| crystal | space group | system | functional | remark | result |
|---|---|---|---|---|---|
| decomposition of adsorbed Al(N(CH3)2)2Cl to adsorbed Al(N(CH3)2)2 and adsorbed Cl on CoAl(110) terminated by both Al and Co | - | - | optB88-vdW//rev-vdW-DF2 | the same calculation in rev-vdW-DF2 missed its lab check; the barrier may be far too high, as the path may not begin at the reactant's lowest pose | activation energy (E_a) relative to the adsorbed reactant state 0.45 eV; transition-state level on the energy profile, with the gas-phase reactant as zero -2.30 eV |
| the aqueous cleavage of the Si-N bond of Si(OH)3-NHSiH3 (a cluster model of silicon nitride) by H3PO4 with H3O⁺ | - | 3 further explicit waters, etchant at 1 mol/L, its parts already together, associative path | LC-ωPBE-D3(BJ)/SMD//B3LYP-D4 | this method missed its lab check; ωB97M-V's Si-N barriers are far below those from measured etch rates | ΔG‡ at 25 °C (maximum rise in G from the reactants or any prior minimum) 31.0 kJ mol⁻¹; log10(k_Eyring/s⁻¹) per bond at 25 °C with 1 mol/L pre-associated etchant 7.4 |
| O⁻ + MoBr2⁺ ion-pair channel of gas-phase MoOBr2 under electron impact | - | - | B2GP-PLYP-D3(BJ)//ωB97X-D3(BJ) | not checked against measurements | thermochemical threshold E_th(0 K) 13.83 eV |
| SiBrCl2* on TiSi2(131) (C54 phase, Si/Ti termination, cell with a < b < c) | - | - | rev-vdW-DF2 | - | shortest interfacial Si–Ti bond, adsorbate Si to surface Ti 2.54 Å; shortest Si-Si bond length at the adsorbate/surface interface 2.89 Å; shortest interfacial Cl–Ti bond, adsorbate Cl to surface Ti 2.41 Å; shortest interfacial Br–Ti bond, adsorbate Br to surface Ti 2.65 Å; maximum Cl-Si bond length within the adsorbate 2.37 Å; d(Si–Br) in the adsorbate 2.54 Å |
| a-InGaZnO4 obtained at a quenching rate of 3 K ps⁻¹ | - | O atom (bonded to 2 Ga and 2 Zn at 1.90 to 2.18 Å), melt-quench model no. 3, without defects | r2SCAN | such values missed their lab check; a learned potential made the glass | C_Q (e²qQ/h) of ¹⁷O 3.99 MHz; electric-field-gradient (EFG) asymmetry η 0.30 |
| α-quartz silica | P3_221 | interstitial Na atom, lowest-energy configuration for each charge state | r2SCAN | not checked against measurements | relaxation volume (charge state +1, electron reservoir at the VBM) 14.8 Å³; relaxation volume in charge state +1 with the Fermi level at the conduction band minimum 29.7 Å³; dΔE_f/dε for (001) in-plane biaxial strain (positive in tension), q = +1, ε_F = 0 at the VBM -85 meV/%; strain sensitivity of the defect formation energy under [100] uniaxial tensile stress, signed minimum over orientations (q = +1, Fermi level at VBM) -58 meV/%; strain coefficient of the formation energy (tension positive) for uniaxial loading along [100] with free lateral relaxation, most positive over orientations, charge +1, Fermi level at E_V 9 meV/% |
| zincblende gallium phosphide | F-43m | interstitial H atom, q = +1 | r2SCAN + T-matrix | not checked against measurements; the defect's scattering is probably a little low; a weak resonance can come from the cell's size; rough, as an atom is too loosely held to be harmonic | resonance frequency for phonon scattering 1.9 THz |
| gas-phase dissociation PEt⁻ → P + C2H5⁻ | - | - | ωB97M-V//ωB97X-D3(BJ) | not checked against measurements | dissociation energy at 0 K 3.66 eV |
| rutile germanium dioxide | - | vacant Ge site, charge -3, spin 1/2, about C1 symmetry, nucleus: O with 2 Ge at 1.77 to 1.78 Å, 2.79 Å from the atom with the most spin | r2SCAN on HSE06 geometries | the sign means little, as η is near 1 | electric quadrupole interaction constant eQV_zz/h of O-17 -6.54 MHz |
| amorphous In-Ga-Zn-O (In:Ga:Zn = 1:2:1) | - | O atom (neighbours Zn at 1.93 Å (which has 4 O), Zn at 1.94 Å (4 O), Zn at 2.01 Å (4 O), Ga at 2.02 Å (5 O)), no defects, quench #4, broadening = 1 eV, energy calibrated to expt. ZnO peak | r2SCAN with a full core hole | not checked against measurements; a learned potential made the glass | O K-edge absorption cross section at the 1st of 3 peaks 1.14 Mb; O K-edge absorption cross section at the 2nd of 3 peaks 0.98 Mb; O K-edge XANES peak cross-section (peak 3 of 3) 0.56 Mb |
| an isolated pair of neutral Se and Sb atoms | - | lowest electronic state found, spin-unrestricted | scalar-relativistic r2SCAN | - | expectation value of the total spin-squared operator S² at r = 2.2 Å 0.76 |
| trimolybdenum silicide | Pm-3n | off-center N on Mo's site | LAK + defect scattering theory | not checked against measurements | residual resistivity per atomic percent in the dilute limit 20.4 μΩ cm per at.% |
| vacuum-separated HfO2 (010) slab containing 8 cation planes and constructed from the non-centrosymmetric orthorhombic structure (space group Pca2_1) | - | polar along c, each face carrying 2 × 2 F in place of 2 O per 26 Å² | HSE06 on r2SCAN+rVV10 geometries | not checked against measurements; the k-mesh can miss a band edge | ionisation energy (mean of both faces) 8.38 eV; E_vac − E_CBM averaged over both faces 2.46 eV; computed band gap (counting any surface states) 5.93 eV |
| the reaction SiO* → O* + Si* on Rh(211) | - | - | RPBE//rev-vdW-DF2 | - | activation energy (E_a) relative to the adsorbed reactant state 1.39 eV; transition-state level on the energy profile, with the gas-phase reactant as zero -1.89 eV |
| NO_ad → N_ad + O_ad on MoSi2(10-11) (hexagonal, Si termination) | - | - | r2SCAN+rVV10//rev-vdW-DF2 | the same calculation in rev-vdW-DF2 missed its lab check | activation energy (E_a) relative to the adsorbed reactant state 0.15 eV |
| Al3Ir | P6_3/mmc | r²SCAN geometry | r2SCAN with spin–orbit coupling + Boltzmann transport with a constant mean free path | the same calculation in r2SCAN missed its lab check; a component's sign depends on the scattering that is assumed | ordinary R_H (B ∥ a, B → 0, 295 K) -2.40 ×10⁻¹⁰ m³/C; weak-field ordinary Hall constant at 295 K for a c-axis field (positive if hole-like) 11.0 ×10⁻¹⁰ m³/C; orientationally averaged weak-field ordinary Hall coefficient at 295 K 2.06 ×10⁻¹⁰ m³/C |